crystal, space group, system, theory, H–S distance in the lowest-energy configuration found [Å]
Mo, Im3̄m, "complex of an interstitial H atom and a substitutional S_Mo defect, 108-site supercell", r2SCAN, 2.18